{"formula": "Cu2InAlS4", "sg": "I-42m", "case": "on the lattice of Cu2GaAlS4", "xc": "PET-OMAD-S (machine-learned potential)", "remark": "without LO-TO splitting", "highest zone-center phonon [cm-1]": 496}
{"formula": "Ge2Sn3", "sg": "R3m", "case": "(0001) in-plane biaxial strain of +3%", "xc": "r2SCAN", "remark": "without LO-TO splitting", "highest zone-center phonon [cm-1]": 219}
{"formula": "barium cadmium telluride BaCd3Te4", "sg": "P4/mmm", "xc": "MACE-MPA-0 (machine-learned potential)", "remark": "without LO-TO splitting", "highest zone-center phonon [cm-1]": 159}
{"formula": "gallium aluminum nitride GaAl2N3", "sg": "Immm", "xc": "PBEsol", "remark": "without LO-TO splitting", "highest zone-center phonon [cm-1]": 645}
{"formula": "TiSiC2", "sg": "P-4m2", "xc": "MACE-MPA-0 (machine-learned potential)", "remark": "without LO-TO splitting", "highest zone-center phonon [cm-1]": 634}
{"formula": "Mg3HgS3Te", "sg": "Pmm2", "xc": "r2SCAN", "remark": "without LO-TO splitting", "highest zone-center phonon [cm-1]": 354}
{"formula": "K3Na6As2P", "sg": "Immm", "case": "(010) in-plane biaxial strain of -3%", "xc": "PBEsol", "remark": "without LO-TO splitting", "highest zone-center phonon [cm-1]": 209}
{"formula": "Rb2Ba2BiSb", "sg": "P-4m2", "case": "on the lattice of K2Ba2BiSb", "xc": "PBEsol", "remark": "without LO-TO splitting", "highest zone-center phonon [cm-1]": 114}